Calculated properties

A substitutional iron impurity at the hafnium site in m-HfO2 (charge -2, spin 2, about C1 symmetry, nucleus: O with 2 Hf at 1.99 to 2.01 Å and 1 Fe at 2.15 Å, 2.15 Å from the atom with the most spin) was studied in DD-PBE0 on HSE06 geometries, where its isotropic ¹⁷O hyperfine coupling a equals -9.10 MHz, its axial ¹⁷O hyperfine coupling b (A∥ = a + 2b) equals -2.04 MHz, its quadrupole coupling eQVzz/h of ¹⁷O equals -0.45 MHz and its net spin on the atom (in its Voronoi cell) equals 0.052 electrons.

Within r2SCAN on HSE06 geometries, the oxygen-oxygen pair (O_i–O_i) in sapphire (Al2O3) (charge +1, spin 1/2, about C1 symmetry, nucleus: O with 1 O at 1.39 Å and 2 Al at 1.79 to 1.84 Å, part of the defect, 3.36 Å from the atom with the most spin) (remark: in a test radical the isotropic part was over 25% off the all-electron value) is found to have an isotropic ¹⁷O hyperfine coupling a of -1.76 MHz and an axial ¹⁷O hyperfine coupling b (A∥ = a + 2b) of -4.25 MHz.

Cr on Si's site in alpha-quartz SiO2 (P3221) (charge -2, spin 2, about C2 symmetry, nucleus: O with 1 Si at 1.56 Å and 1 Cr at 1.98 Å, 1.98 Å from the atom with the most spin, mean of 2 alike) was studied in HSE06, where its isotropic ¹⁷O hyperfine coupling a equals 2.31 MHz, its axial ¹⁷O hyperfine coupling b (A∥ = a + 2b) equals 0.86 MHz, its quadrupole coupling eQVzz/h of ¹⁷O equals -3.07 MHz, its field-gradient asymmetry η equals 0.59, its net spin on the atom (in its Voronoi cell) equals 0.065 electrons and its net s spin on the atom (in its PAW sphere) equals -0.001 electrons.

Within DD-PBE0 on HSE06 geometries, a substitutional gallium impurity at the titanium site in rutile (TiO2) (charge 0, spin 1/2, about C1 symmetry, nucleus: O with 3 Ti at 1.92 to 2.04 Å, 2.74 Å from the atom with the most spin, mean of 2 alike) is found to have an isotropic ¹⁷O hyperfine coupling a of -3.05 MHz, an axial ¹⁷O hyperfine coupling b (A∥ = a + 2b) of -4.66 MHz, a quadrupole coupling eQVzz/h of ¹⁷O of 1.53 MHz and a net spin on the atom (in its Voronoi cell) of 0.026 electrons.

Within DD-PBE0 on HSE06 geometries, the vacancy-copper pair (Vac_Zn–Cu_Zn) in B4 ZnO (charge +1, spin 2, about C1 symmetry, nucleus: O with 1 Cu at 1.94 Å and 3 Zn at 1.94 to 2.01 Å, 1.94 Å from the atom with the most spin) (remark: the ground state is unsure; sensitive to the k-mesh) is found to have an isotropic ¹⁷O hyperfine coupling a of -2.66 MHz, an axial ¹⁷O hyperfine coupling b (A∥ = a + 2b) of 1.78 MHz, a quadrupole coupling eQVzz/h of ¹⁷O of 0.97 MHz and a net spin on the atom (in its Voronoi cell) of 0.077 electrons.

Within PBEsol on HSE06 geometries, the fluorine-fluorine pair (F_i–F_O) in indium gallium zinc oxide (InGaZnO4) (P2/m) (Ga and Zn ordered in rows, charge +1, spin 1/2, on the O site with 2 Ga and 2 Zn at a mean 1.99 Å, about C1 symmetry, nucleus: O with 1 Ga at 1.90 Å and 2 Zn at 2.00 to 2.02 Å, 2.29 Å from the atom with the most spin) is found to have an isotropic ¹⁷O hyperfine coupling a of -43.9 MHz, an axial ¹⁷O hyperfine coupling b (A∥ = a + 2b) of -60.0 MHz, a quadrupole coupling eQVzz/h of ¹⁷O of -4.80 MHz and a net spin on the atom (in its Voronoi cell) of 0.381 electrons.

Within HSE06, a native oxygen interstitial in bixbyite In2O3 (Ia-3) (charge +1, spin 1/2, about C1 symmetry, nucleus: O with 1 O at 1.32 Å and 2 In at 2.18 to 2.32 Å, part of the defect and with the most spin) is found to have an isotropic ¹⁷O hyperfine coupling a of -47.9 MHz, an axial ¹⁷O hyperfine coupling b (A∥ = a + 2b) of -96.6 MHz, a quadrupole coupling eQVzz/h of ¹⁷O of 14.5 MHz, a field-gradient asymmetry η of 0.87, a net spin on the atom (in its Voronoi cell) of 0.547 electrons and a net s spin on the atom (in its PAW sphere) of 0.009 electrons.

Within HSE06, the hydrogen-fluorine pair (H_i–F_i) in monoclinic ZrO2 (P21/c) (charge -1, spin 1/2, about C1 symmetry, nucleus: O with 4 Zr at 2.15 to 2.28 Å, 2.17 Å from the atom with the most spin) (remark: this charge is never the stable one) is found to have an isotropic ¹⁷O hyperfine coupling a of 0.83 MHz, an axial ¹⁷O hyperfine coupling b (A∥ = a + 2b) of -6.19 MHz, a quadrupole coupling eQVzz/h of ¹⁷O of 0.33 MHz, a field-gradient asymmetry η of 0.52, a net spin on the atom (in its Voronoi cell) of 0.069 electrons and a net p spin on the atom (in its PAW sphere) of 0.015 electrons.

A substitutional zinc impurity at the silicon site in Si2N2O (Cmc21) (charge 0, spin 1, about C1 symmetry, nucleus: O with 2 Si at 1.61 to 1.64 Å, 2.66 Å from the atom with the most spin) was studied in PBEsol on HSE06 geometries, where its isotropic ¹⁷O hyperfine coupling a equals -2.60 MHz, its axial ¹⁷O hyperfine coupling b (A∥ = a + 2b) equals -1.99 MHz, its quadrupole coupling eQVzz/h of ¹⁷O equals -4.74 MHz and its net spin on the atom (in its Voronoi cell) equals 0.023 electrons.

Within DD-PBE0 on HSE06 geometries, B on C's site next to O on C's site in 4H-SiC (P63mc) (4H polytype, charge 0, spin 1/2, on the hexagonal site of C and the quasi-cubic site of C, about Cs symmetry, nucleus: O with 3 Si at 1.81 to 1.88 Å, part of the defect, 2.63 Å from the atom with the most spin) is found to have an isotropic ¹⁷O hyperfine coupling a of -169 MHz, an axial ¹⁷O hyperfine coupling b (A∥ = a + 2b) of -9.71 MHz, a quadrupole coupling eQVzz/h of ¹⁷O of 6.17 MHz and a net spin on the atom (in its Voronoi cell) of 0.107 electrons.

Within r2SCAN on HSE06 geometries, the hydrogen-fluorine pair (H_i–F_O) in hafnium zirconium oxide (HfZrO4) (Pc) (polar orthorhombic phase, Hf and Zr in alternate (001) planes, charge +1, spin 1/2, on the O site with 1 Hf and 2 Zr at a mean 2.11 Å, about C1 symmetry, nucleus: O with 2 Hf at 2.14 to 2.18 Å and 2 Zr at 2.14 to 2.18 Å, 2.18 Å from the atom with the most spin) (remark: this charge is never the stable one; in a test radical the isotropic part was over 25% off the all-electron value) is found to have an isotropic ¹⁷O hyperfine coupling a of -8.25 MHz and an axial ¹⁷O hyperfine coupling b (A∥ = a + 2b) of -6.64 MHz.